{"formula": "Mg2 Pd2 Sc3", "sg": "C2/m", "xc": "r²SCAN", "mean Bader basin volume (Sc) [Å³]": 15.3, "mean Bader basin volume (Mg) [Å³]": 12.5, "mean Bader basin volume (Pd) [Å³]": 37.1}
{"formula": "YAu2Zn", "sg": "Pnma", "xc": "r²SCAN", "mean Bader basin volume (Y) [Å³]": 15.4, "mean Bader basin volume (Au) [Å³]": 24.5, "mean Bader basin volume (Zn) [Å³]": 14.6}